## tetragonal Hf-Cu-Al compound HfCuAl2 (P4/mmm), zirconium-on-hafnium substitution, 1 in 8
r2SCAN+D3(BJ) results
N(E) within ~0.4 eV of EF: 0.347 states/eV per atom

## trigonal hafnium silicide Hf5Si3 (P-31m)
rev-vdW-DF2 results
N(E) within ~0.4 eV of EF: 0.467 states/eV per atom

## trigonal Ag-Cu compound Ag4Cu5 (P3m1)
PBEsol+D3(BJ) results
N(E) within ~0.4 eV of EF: 0.279 states/eV per atom

## monoclinic scandium indium sulfide Sc4InS2 (P2_1/m), iodine-on-sulfur substitution, 1 in 8
DFT-PBEsol results
N(E) within ~0.4 eV of EF: 0.665 states/eV per atom

## trigonal tantalum titanium tin selenide TaTi2SnSe8 (P3m1), neutral selenium vacancy (site 2 of 8), 36-atom cell
rev-vdW-DF2 results
N(E) within ~0.4 eV of EF: 0.399 states/eV per atom

## monoclinic Al11MgN8As4 (Cm), close pair
DFT (r2SCAN) results
N(E) within ~0.4 eV of EF: 0.081 states/eV per atom
binding energy Eb of the defect pair (negative for attraction): 1.020 eV

## monoclinic titanium vanadium germanide Ti4VGe3 (C2/c), tungsten-on-vanadium substitution, 1 in 4
DFT (r2SCAN) results
N(E) within ~0.4 eV of EF: 0.751 states/eV per atom

## monoclinic Mo6Ti2CN3 (C2)
HSEsol results
N(E) within ~0.4 eV of EF: 0.353 states/eV per atom

## 4Hc-TaSe2, tungsten-on-tantalum substitution (site 1 of 2), 1 in 12
rVV10 results
N(E) within ~0.4 eV of EF: 0.674 states/eV per atom

## rhombohedral Pt-Cu compound Pt3Cu4 (R3), neutral boron interstitial, 28-atom cell
DFT-PBEsol results
N(E) within ~0.4 eV of EF: 0.541 states/eV per atom

## tetragonal Ni4BC (I422)
BEEF-vdW results
N(E) within ~0.4 eV of EF: 0.618 states/eV per atom
alloy formation enthalpy from the I4/mcm parent compounds Ni2B and Ni2C: 2.064 meV atom⁻¹

## hexagonal Zr-Pt-Pd-Ga compound Zr2PtPdGa2 (P-6m2)
hybrid DFT (HSE06) results
N(E) within ~0.4 eV of EF: 0.519 states/eV per atom

## monoclinic scandium zirconium phosphide Sc5ZrP6 (C2/m), neutral antisite zirconium on the scandium sublattice (site 2 of 3), 36-atom cell
MN12-L results
N(E) within ~0.4 eV of EF: 0.212 states/eV per atom

## monoclinic La-Ru-Ir-Pt compound La8RuIrPt2 (P2/m)
DFT (r2SCAN) results
N(E) within ~0.4 eV of EF: 0.897 states/eV per atom

## tetragonal Mg-La-Sn compound MgLa9Sn2 (P4/mmm)
DFT-PBEsol results
remark: doubtful: the average over energy may be far from the value at the Fermi level itself, and can even change the other way
N(E) within ~0.4 eV of EF: 1.236 states/eV per atom

## orthorhombic tungsten titanium vanadium oxide W2TiVO8 (Imm2)
AM05 results
N(E) within ~0.4 eV of EF: 0.509 states/eV per atom